Crystal & Space group & System & Functional & Remark & Substitution energy [eV] \\
\hline
As4 Cd2 In1 V1 & I-4, no. 82 & Mo_V center, 1 out of 4 & r²SCAN & doubtful: it includes the strain energy of another functional's geometry & 0.84 \\
ordered Hf0.25Zr0.75Bi & Pmmn, no. 59 & Sc_Hf center, 1 out of 4 & HSE & - & -0.75 \\
N2 Sc3 & R-3m, no. 166 & S_N center, 1 out of 14 & vdW-DF-cx & doubtful: it includes the strain energy of another functional's geometry & 1.30 \\
Pt5Au & P4/mmm & Al substituting for Pt (site 3 of 3), 1 in 20 & r²SCAN+rVV10 & - & -2.90 \\
Mo3 Nb2 Ti1 & P4/mmm, no. 123 & Hf_Nb center, 1 out of 8 & r²SCAN+rVV10 & - & 0.45 \\
Cd1 Hg3 S6 Zn2 & P3m1, no. 156 & Au_Zn center (site 2 of 2), 1 out of 6 & r²SCAN & - & 2.58 \\
Al4 Ni1 Pt4 Ru3 & Cm, no. 8 & Au_Pt center (next to 3 Al and 5 Ru), 1 out of 12 & LDA & doubtful: it includes the strain energy of another functional's geometry & 0.91 \\
Ru6NiAl7 & R-3 & Si substituting for Al (next to 1 Ni and 7 Ru), 1 in 14 & r²SCAN+SOC & doubtful: it includes the strain energy of another functional's geometry & -0.34 \\
Cu1 In1 Pd6 & P4/mmm, no. 123 & Ag_Pd center (next to 2 Cu, 2 In and 8 Pd), 1 out of 24 & GGA-PBEsol & - & 0.20 \\
Co2 Si3 V1 & R3m, no. 160 & Fe_Co center (next to 5 Si and 3 V), 1 out of 8 & GGA-PBEsol & - & 0.46 \\
SrLa2SnO6 & R-3 & K substituting for Sr, 1 in 4 & r²SCAN & - & 5.00 \\
Al9 Ba1 Ni2 & P6/mmm, no. 191 & Sn_Al center (2-fold site), 1 out of 18 & LDA & doubtful: it includes the strain energy of another functional's geometry & 1.10 \\
GaB4P5 & Imm2 & Al substituting for B (site 1 of 2), 1 in 12 & PET-MAD-S 1.6 (machine-learned potential) & - & 0.50 \\
P3 Pd4 Sr2 & I-4m2, no. 119 & Te_P center (4-fold site), 1 out of 15 & WC & doubtful: it includes the strain energy of another functional's geometry & 0.81 \\
monoclinic wolframite ScNbO4 & - & Ba_Sc center, 1 out of 4 & r²SCAN+D3(BJ) & - & 5.55 \\
Ti2GaC MAX phase & - & Li_Ga center, 1 out of 8 & HSE & - & 2.13 \\